Calculated properties

Within r²SCAN, a Zn atom (bonded to 5 O; 2.37 Å from the defect) at interstitial H (charge +1; as a hydroxyl; nearest metals Zn at 2.3 Å, Zn at 2.4 Å, In at 2.5 Å, Ga at 2.7 Å and Ga at 3.4 Å) in underdense amorphous InGaZnO4 of density 5.53 g/cm³ (remark: such values missed their lab check; a learned potential made the glass) is found to have a ⁶⁷Zn quadrupole coupling C_Q (eQV_zz/h) of 13.9 MHz and an electric field gradient asymmetry parameter of 0.44.